Simulation summary

PBEsol predicts that a neutral vacant germanium site (site 3 of 3) in Au3MnLa2Ge4 (P-4m2, No. 115) (simulation box of 30 atoms) has a density of states N(E) averaged over approximately EF ± 0.4 eV of 0.500 states/eV per atom, a DOS spin polarization near EF of -9.05 %, a total magnetic moment per cell of 11.36 μ_B and a largest local spin magnetic moment μ_spin of 3.702 μ_B.
PBEsol predicts that In6Pd6Ca (C2/m, No. 12) has a density of states N(E) averaged over approximately EF ± 0.4 eV of 0.462 states/eV per atom.
SG4 gives a neutral vacant bismuth site (site 1 of 3) in Bi5S7 (C2/m, No. 12) (simulation box of 36 atoms) a density of states N(E) averaged over approximately EF ± 0.4 eV of 0.021 states/eV per atom.
SG4 gives TaZrSr2O6 (Fm-3m, No. 225) a density of states N(E) averaged over approximately EF ± 0.4 eV of 0.185 states/eV per atom, a G_Hill of 82.20 GPa, an E_Hill of 213.8 GPa, a second-order elastic constant C11 of 371.6 GPa, a second-order elastic constant C12 of 82.00 GPa and a second-order elastic constant C44 of 55.20 GPa.
HSE06+D3(BJ) predicts that a neutral vacant selenium site in Pt3Nb2S8Se2 (P-3m1, No. 164) (simulation box of 45 atoms) (remark: doubtful: the cells may differ in a second way, such as a distortion that only some of them made, so their differences needn't come from the stated change) has a density of states N(E) averaged over approximately EF ± 0.4 eV of 0.232 states/eV per atom.
HSEsol+SOC gives Zn4PdSc (F-43m, No. 216) a density of states N(E) averaged over approximately EF ± 0.4 eV of 0.518 states/eV per atom.
PBEsol gives niobium replacing vanadium (next to 6 Al and 6 V) in Al4V5 (I4/mmm, No. 139) (1 out of 15) a density of states N(E) averaged over approximately EF ± 0.4 eV of 0.691 states/eV per atom.
PBEsol gives ScHf2ZrN4 (P2/m) a density of states N(E) averaged over approximately EF ± 0.4 eV of 0.284 states/eV per atom.